## the reaction HCN* → CN* + H* on Si-terminated Mo3Si(110) precovered with 17.7 Si per nm², 1.35 nm² cell
harmonic transition-state theory on optB88-vdW//rev-vdW-DF2 results
remark: the same calculation in rev-vdW-DF2 missed its lab check on clean surfaces' barriers; the surface itself rearranges; the layer rearranges into a lower form than its reference; the search may have missed a lower arrangement of the layer; the saddle is mainly another motion than the bond's breaking
log10 of the reverse rate constant in s⁻¹ at 300 °C, per site at unit coverages: 4.1

## reaction of YCl3 with HCOOH to form Y(HCOO)Cl2 and HCl in the gas phase
transition-state theory with Eckart tunneling on CCSD(T)//ωB97X-D3(BJ) results
remark: the same calculation in ωB97M-V missed its lab check on rates; in ωB97M-V at 300 °C it's limited by collisions, so only an upper bound; overstated, as the saddle lies below the reactants; its basis overbinds saddles with such heavy atoms, so the barrier is probably too low
log10 of the bimolecular rate constant in cm³/(molecule·s) at 100 °C (high-pressure limit): -9.4
log10 of the bimolecular rate constant in cm³/(molecule·s) at 200 °C (high-pressure limit): -9.4
log10 of the bimolecular rate constant in cm³/(molecule·s) at 300 °C (high-pressure limit): -9.4
log10 of the bimolecular rate constant in cm³/(molecule·s) at 400 °C (high-pressure limit): -9.3

## Pb2ZrTiO6 (R3m, rhombohedral), Rh-on-Ti substitution (Rh_Ti)
DD-RSH-CAM results
nearest-neighbor Rh-O distance (charge state -3): 2.02 Å
displacement of Rh from the lattice site in charge state -3: 0.76 Å

## interstitial H in the HfSiO4/Si(001) interface region, interface 2 (lower (001) face of Si, against HfSiO4), 7.9 Å into the Si, coordinated by 2 Si in charge state +1 and by 1 Si in charge state -1
r2SCAN results
remark: one site in one model; shallow levels aren't counted
stable charge state at the Si VBM: 1 e
q(E_F = E_C), Si: -1 e